Calculated properties

| Compound | Space group | Case | observed | Theory | Result |
|---|---|---|---|---|---|
| ZrRe | R-3m | no spin | - | r2SCAN | ρ_calc 12.38 g cm⁻³; atomisation energy per atom 6.95 eV/atom; density of states at the Fermi level 0.482 per eV per atom |
| scheelite LiGdF4 | - | - | - | r2SCAN+rVV10 | ρ_calc 5.44 g cm⁻³; decomposition energy (negative if stable) 16 meV per atom; atomisation energy per atom 5.61 eV/atom |
| NaFeS2 | R3m | - | - | r2SCAN | ρ_calc 3.21 g cm⁻³; decomposition energy (negative if stable) 97 meV per atom; atomisation energy per atom 3.72 eV/atom |
| KIr4Ge2 | Cmmm | no spin | - | r2SCAN | ρ_calc 11.74 g cm⁻³; atomisation energy per atom 5.41 eV/atom; density of states at the Fermi level 0.778 per eV per atom |
| Cs3SeI | Pnma | - | - | r2SCAN+rVV10 | ρ_calc 3.61 g cm⁻³; decomposition energy (negative if stable) 102 meV per atom; atomisation energy per atom 2.71 eV/atom |
| PaMg2 | R-3m | - | - | r2SCAN | ρ_calc 6.35 g cm⁻³; decomposition energy (negative if stable) 247 meV per atom; atomisation energy per atom 3.02 eV/atom; density of states at the Fermi level 0.78 per eV per atom |
| La5Tl2PbN | I4/mcm | - | - | PBE | ρ_calc 7.75 g cm⁻³; atomisation energy per atom 4.41 eV/atom; density of states at the Fermi level 0.52 per eV per atom |
| Mn3(AsO4)(OH)4 | Pnma | - | density = 3.87 g/cm³ (flinkite, given as specific gravity) | r2SCAN+U | ρ_calc 3.69 g cm⁻³; decomposition energy (negative if stable) -8 meV per atom |
| VRu4Be3 | Im-3m | - | - | LDA | ρ_calc 9.10 g cm⁻³; density of states at the Fermi level 0.67 per eV per atom |
| Li20Co11O32 | C2 | - | - | r2SCAN+U | ρ_calc 4.22 g cm⁻³; decomposition energy (negative if stable) 37 meV per atom |
| PtGe2 | Fm-3m | - | - | r2SCAN | ρ_calc 10.40 g cm⁻³; decomposition energy (negative if stable) 66 meV per atom; atomisation energy per atom 4.75 eV/atom; density of states at the Fermi level 0.37 per eV per atom |
| ThVS3 | Pnma | - | - | r2SCAN | ρ_calc 6.15 g cm⁻³; atomisation energy per atom 5.81 eV/atom |